* low-density non-crystalline InGaZnO4 (mass density 4.75 g/cm³), In atom (with a share of the trapped electrons; neighbours O at 2.11, 2.16, 2.37 and 2.44 Å; nearest metal Zn at 2.63 Å; 4.04 Å from the defect) at an O vacancy holding one H (charge -1; as H on metal; the missing O was bonded to 1 In and 3 Zn; nearest metals Zn at 1.7 Å, In at 2.0 Å, Zn at 2.3 Å, Zn at 3.1 Å and Zn at 3.2 Å): HSE06 ΔSCF on r²SCAN geometries (remark: not checked against measurements; a learned potential made the glass; it may ionize in a larger cell; metals trap two of the electrons, and in HSE06 such forms are almost never as stable as charge +1; without the cell's charged background, about 0.2 eV higher per unit of positive charge) core-level In 3d binding-energy shift (relative to its element's mean in the defect-free film) -1.05 eV
* clean In2O3(111), bixbyite (D5_3) structure, reaction In* + 3 HCl(g) + NH3(g) → In vacancy holding 3 H + InCl3(NH3)(g) at a top In atom (originally bonded to 5 O), surface area of 1.78 nm² per cell: r²SCAN+rVV10 (remark: not checked against measurements; the last uptake includes an O atom's return to its site) overall reaction energy per atom removed -2.66 eV
* cubic diamond (carbon), point defect Ga_C, in the q = -1 charge state: DFT-PBEsol on-site force constant of Ga (in any direction) 43.6 eV/Å²
* gas-phase abstraction MoH2Cp2 + NH2 → MoHCp2 + NH3: PW6B95-D3(BJ)//ωB97X-D3(BJ) (remark: the same calculation in ωB97M-V missed its lab check on activation energies) activation enthalpy at 298 K (from separated reactants, doublet path) -11.6 kJ/mol
* single Ti adatom on free-standing pristine monolayer 1H-MoS2 under 4% biaxial tensile strain: r²SCAN+rVV10 (remark: this method missed its lab check; may not be converged) binding energy (at its deepest site, against the free atom, positive if bound) 2.95 eV, energy relative to the free atom (at the transition state for passing through) -2.06 eV, energy relative to bulk Ti (at its deepest site) 1.93 eV, energy relative to bulk Ti (at the transition state for passing through) 2.82 eV
* w-AlN:Sc with Sc at 33.3% of cation sites, located in every other (0001) cation plane, zero stress, Al32Sc16N48 supercell, homogeneous polarization switching via the layered hexagonal phase: DFT-r2SCAN (remark: the same calculation in r2SCAN+rVV10 missed its lab check; real films switch at far lower fields) intrinsic coercive field from the path's steepest slope (forward) 17.8 MV/cm, intrinsic coercive field from the path's steepest slope (backward) 17.9 MV/cm
* loss of one CH3CH(CH2)CH3 ligand from Al(CH3CH(CH2)CH3)3F* to form Al(CH3CH(CH2)CH3)2F* + CH3CH(CH2)CH3* on the aluminum/iridium-terminated IrAl(110) facet: harmonic transition-state theory on RPBE//rev-vdW-DF2 (remark: a bond is so stretched that an adsorbate may be little more than its pieces; the barrier may be far too high, as the path may not begin at the reactant's lowest pose; the path may not begin at the reactant's pose) log10 of the forward rate constant in s⁻¹ (200 °C) 5.8, log10 of the forward rate constant in s⁻¹ (300 °C) 7.2, log10 of the forward rate constant in s⁻¹ (400 °C) 8.1, log10 of the backward rate constant in s⁻¹ (300 °C, per site at unit coverages) -2.7
* 0.25 ML O(fcc)/Ir(111)-(2×2), C atom (in C6H19N3Si; bonded to 3 H and N; one of 6 alike) of reacted SiH(NMe2)3 (rearranged), at a coverage of 0.98/nm²: r²SCAN+rVV10 (remark: other products may be lower) shortest bond length C-H 1.09 Å, longest bond length C-H 1.10 Å, bond length C-N 1.48 Å, height above the adsorbate-free surface's top heavy atom 1.7 Å
* bare (110) face of tungsten, reaction [S]* + Hf(NMe2)4 → NMe2* + [S]Hf(NMe2)3* (Hf(NMe2)4 = tetrakis(dimethylamido)hafnium) at a full inhibitor layer of butanethiol (bound by BuSH → C4H9* + S* + ½ H2; 2.7 per nm²), A = 1.48 nm², P = 10 Pa: transition-state theory on optB88-vdW//r²SCAN+rVV10 (remark: not checked against measurements; from a constrained structure, not a true saddle; with estimated vibrations) log10 of the rate constant of the reaction from the adsorbed state in s⁻¹ (250 °C) 0.7
* second transition state in the aqueous cleavage of the Zn-O bond of Zn(OH)(H2O)2-OZn(OH)(H2O)2 (a cluster model of an oxide of In, Ga, Zn or Sn, such as IGZO or ITO) by NH3, 3 further explicit waters, etchant at 1 mol/L, a path on which the metal first binds the new group; at this point: Zn-O breaks: ωB97M-V/SMD//B3LYP-D4 Zn-O Wiberg bond order (bond to the leaving group) 0.05, intrinsic atomic orbital charge on the central Zn 1.53 e, intrinsic atomic orbital charge on the leaving O -1.07 e
* Al–N bond cleavage in Al(OH)2(H2O)-NHAl(OH)2(H2O) (a cluster model of AlN) by H2SO4 in aqueous solution, route starting with metal binding of the new group, in 1 M pre-associated etchant with 3 extra explicit solvent waters: LC-ωPBE-D3(BJ)/SMD//B3LYP-D4 (remark: this method missed its lab check; the metal has fewer neighbors than in many solids, so may react far more easily than its film; the metal may hold too few waters; ωB97M-V's barriers on metals are below measured ones; forms with a further bridge, which can be much lower, were left out) Gibbs energy barrier at 25 °C (largest rise from the reactants or any minimum reached first) 92.1 kJ/mol, log10 of the Eyring rate per bond in s⁻¹ (25 °C, 1 mol/L of preassociated etchant) -3.3
* Cl-terminated Si(111) (one Cl per top Si atom) with 10.4 Cl per nm² additionally adsorbed, reaction Cl(g) → Cl(surface), surface area of 1.15 nm² per cell: RPBE//r²SCAN+rVV10 (remark: r2SCAN+rVV10 missed its lab check on metals; a rebuilt layer, which a real surface needn't reach) mean reaction energy (from zero up to this coverage) -2.52 eV
* amorphous ternary oxide containing indium and zinc in a mole ratio of 1 to 3, O atom (bonded to 1 In and 3 Zn; 3.11 Å from the defect) at interstitial H (charge -1; as H on metal; nearest metals Zn at 1.6 Å, Zn at 1.7 Å, In at 2.7 Å, Zn at 2.7 Å and In at 2.8 Å): DFT-r2SCAN (remark: not checked against measurements; a learned potential made the glass; usually not the lowest form at this charge; without the cell's charged background, about 0.2 eV higher per unit of positive charge; with the core hole its sign may differ) initial-state O 1s binding-energy shift (relative to its element's mean in the defect-free film) 0.20 eV, initial-state O 1s binding-energy shift (relative to the same atom without the defect) -0.24 eV
* Si-terminated C54 TiSi2(111) slab with Mo substituted at one Si site 4.4 Å below the surface, indices refer to a cell with a < b < c: rev-vdW-DF2 (remark: the clean surface is partly reconstructed) height of Mo above the clean surface's top atoms -4.45 Å, displacement of Mo from the lattice site 0.26 Å, distance from Mo to the nearest Si 2.53 Å, distance from Mo to the nearest Ti 2.56 Å, Bader charge of Mo -0.19 e, largest displacement of a host atom 0.17 Å
* Ru(0001) with 1 ML of H in fcc sites, N atom (in C7H20NSi, which has no bond to the surface; bonded to H, 2 C and Si) of reacted SiMe3(NEt2) (turned into C7H20NSi (with H from the slab, with no bond to the surface)), at a coverage of 0.99/nm²: RPBE ΔSCF on r²SCAN+rVV10 geometries (remark: not checked against measurements; other products may be lower; the hole is probably overscreened in this small cell; a charge-transfer final state, so the main line may lie higher) core-level N 1s binding-energy shift (relative to N bonded to 2 C and Si in gaseous SiMe3(NEt2), after adding the adsorbate-free surface's work function) 3.31 eV
* gas-phase dissociation Ta(SiMe3)Cl4⁻ → Ta(SiMe3)Cl3 + Cl⁻: ωB97M-V//ωB97X-D3(BJ) (remark: not checked against measurements) dissociation energy at 0 K 2.60 eV
* neutral Zn atom interacting with a neutral Br atom in vacuum, lowest-energy electronic solution found, vs. two non-interacting atoms: scalar-relativistic ωB97M-V (remark: not checked against measurements) interaction energy (2 Å apart) -1.102 eV, interaction energy (2.2 Å apart) -1.680 eV
* Te impurity at the Σ5 (210)[001] symmetric tilt grain boundary in face-centered cubic Cu, 0.86 nm² per solute atom: DFT-r2SCAN (remark: only its sign was checked against measurements) Rice-Wang change in the work of separation per solute atom (negative if embrittling) (solute at its most stable site on either fracture surface) -2.41 eV, change in the work of separation per area (solute at its most stable site on either fracture surface) -0.45 J/m²
* CaIr3Si7 [R-3c]: DFT-r2SCAN lattice constant a (hexagonal axes) 7.603 Å, lattice constant c (hexagonal axes) 19.997 Å
* gas-phase reaction TeH(NHtBu) → Te + tBuNH2: CCSD(T)//PBE0-D3(BJ) (remark: not checked against measurements; spin-orbit coupling is treated only roughly) reaction enthalpy at 298 K 50.8 kJ/mol
* Mg-Si co-doped wurtzite AlN with 16.7% Mg and 16.7% Si on the cation sites, fully relaxed Al32Mg8Si8N48 supercell, one special quasi-random structure: r²SCAN+rVV10 static permittivity perpendicular to c (at fixed strain) 8.09, static permittivity along c (at fixed strain) 9.38
* amorphous Si3N4 with 4.3 NH2 and 4.3 NH per nm², reaction [CHO2]* + Hf(NMe2)4 → NMe2* + [CHO2]Hf(NMe2)3 (Hf(NMe2)4 = tetrakis(dimethylamido)hafnium) at a full inhibitor layer of HCOOH (bound by HCOOH + NH2* → CHO2* + NH3; 4.3 per nm²), 1.16 nm² cell: optB88-vdW//r²SCAN+rVV10 (remark: not checked against measurements; an unconfirmed saddle; its edge-sharing tetrahedra may be unusually reactive; one patch of a glass that a learned potential made; other bonds change too; the slab has a lower form) transition-state energy (relative to the separated reactants) -0.44 eV, activation barrier (from the adsorbed state) 0.79 eV
* beta-gallium(III) oxide, (Zn_Ga–Be_Ga) defect complex, charge -1, at a 4-fold site of Ga and a 6-fold site of Ga, C1 symmetry, atom: the defect's Be, with 4 O as neighbours: DFT-r2SCAN single-atom (Einstein) wavenumber (stiffest axis, with all other atoms held) 690 cm-1, single-atom (Einstein) wavenumber (middle axis, with all other atoms held) 595 cm-1, single-atom (Einstein) wavenumber (softest axis, with all other atoms held) 462 cm-1
* the gas-phase dissociative ionization e⁻ + GeF4(NMe3) → GeF3(NMe3) + F⁺ + 2 e⁻: ωB97M-V//ωB97X-D3(BJ) (remark: not checked against measurements) thermochemical threshold energy at 0 K 22.68 eV
* (-121)-oriented twin boundary within monoclinic ZrO2: DFT-HSE06 (remark: not checked against measurements; a lower structure may exist) work of separation 1.55 J/m²
* GaN (gallium nitride), point defect Ni_i, charge +2, spin 1, about C3v symmetry, nucleus: Ni with 6 N at 2.08 to 2.33 Å and 6 Ga at 2.29 to 2.63 Å, part of the defect and with the most spin: DD-PBE0 on HSE06 geometries (remark: not checked against measurements) quadrupole coupling eQVzz/h of ⁶¹Ni -1.90 MHz
* wurtzite Al0.75Sc0.25N with 16.7% Y on the cation sublattice, Al28Sc12Y8N48 SQS (one configuration), (0001) film strained biaxially by -3%, homogeneous +P to -P or reverse switching through the layered hexagonal structure: r²SCAN+rVV10 volume per cation site (at the transition state) 21.79 Å³, c/a ratio (at the transition state) 1.465, computed band gap (at the transition state) 1.8 eV
* monoclinic hafnia [P2_1/c], point defect Rh_i, net spin moment: 1 μB for charge 0, 0 μB for charge -1: DFT-HSE06 (remark: one charge is never the lowest (negative U); such values missed their lab check) relaxation energy (charge 0, from the geometry of charge -1) 1.20 eV, relaxation energy (charge -1, from the geometry of charge 0) 1.89 eV
* InAs (indium arsenide), point defect Si_i, q = +2, defect density 1×10²⁰ cm⁻³, without phonon-carrier scattering: r²SCAN + T-matrix and Boltzmann transport (remark: this method missed its lab check on dopants that give free carriers; the defect's scattering is probably a little low; the host's gap nearly or wholly closes in this functional) lattice thermal conductivity at 300 K (free paths limited by boundaries to 20 nm) 2.45 W/(m K), lattice thermal conductivity at 300 K (free paths limited by boundaries to 100 nm) 4.78 W/(m K), lattice thermal conductivity at 300 K (free paths limited by boundaries to 1000 nm) 9.70 W/(m K)
* gaseous V(vinyl)Cl3: ωB97M-V//PBE0-D3(BJ) ground-state spin multiplicity 2
* loss of one Cl atom from adsorbed SiClF3 to the Ni/Si-terminated NiSi(111) surface, leaving SiF3* and Cl*: optB88-vdW//rev-vdW-DF2 (remark: not checked against measurements) reaction energy (each species adsorbed separately) -1.30 eV
* 2H-molybdenum diselenide [P6_3/mmc], point defect Al_i: HSE06 + a hydrogenic model with r²SCAN's band mass (remark: a lower state may be missing; this method missed its lab check) transition level above valence band (+1/0) 1.36 eV, transition level below conduction band (+1/0) 0.05 eV